the reaction Rh(C2H4)2(acac)* → Rh(C2H4)2* + acac* on Rh(211) precovered with 4.5 Si per nm², 1.78 nm² cell, acac: acetylacetonate
functional: optB88-vdW//rev-vdW-DF2
remark: the same calculation in rev-vdW-DF2 missed its lab check on clean surfaces' barriers; it binds differently on the clean surface
ETS(covered) − ETS(clean), both relative to the gas phase: -0.01 eV